| Compound | Space group | Case | Method | Result |
|---|---|---|---|---|
| Ag1 Au4 Sr1 | P-6m2 | - | PET-MAD-S 1.6 (machine-learned potential) | elastic constant C44 25.29 GPa; highest zone-centre vibration of the computed cell 174.5 cm⁻¹; Poisson's ratio (Hill average) 0.365; longitudinal speed of sound in a polycrystal 3.154 km/s; transverse speed of sound in a polycrystal 1.453 km/s; elastic Debye temperature 175.4 K |
| Ba1 Mg1 Si2 Sr1 Zn1 | Pmm2 | 1 + 1 superlattice | GGA-PBEsol | formation energy -0.39 eV/atom |
| Ba2 Ga1 Hg3 Sr2 | Pm | 2 + 2 superlattice | HSE | density of states within about 0.4 eV of the Fermi level 0.708 states/eV per atom |
| Au1 Cu1 Hf2 Sc4 | Pmmm | 2 + 2 superlattice | r²SCAN | density 7.974 g/cm³; mean distance to the nearest neighbour 2.945 Å; lattice constant a 3.211 Å; lattice constant b 8.123 Å; lattice constant c 12.73 Å; mean distance from Cu to its 12 nearest neighbours 2.964 Å |